{"compound": "wurtzite GaN", "system": "Sn-on-Ga substitution next to a F interstitial, charge 0, Cs symmetry, atom: the defect's F, with 2 Ga, 1 Sn and 6 N as neighbours", "method": "DFT-r2SCAN", "on-site force constant (stiffest axis, with all other atoms held) [eV/Å²]": 19.7, "on-site force constant (middle axis, with all other atoms held) [eV/Å²]": 15.0, "on-site force constant (softest axis, with all other atoms held) [eV/Å²]": 11.6}
{"compound": "zinc-blende GaP", "space_group": "F-43m", "system": "O on P's site next to a vacancy of Ga, charge -2, C3v symmetry, atom: the defect's O, with 3 Ga as neighbours", "method": "DFT-r2SCAN", "remark": "the cell may be too small", "on-site force constant (stiffest axis, with all other atoms held) [eV/Å²]": 10.3, "on-site force constant (middle axis, with all other atoms held) [eV/Å²]": 10.3, "on-site force constant (softest axis, with all other atoms held) [eV/Å²]": 4.18}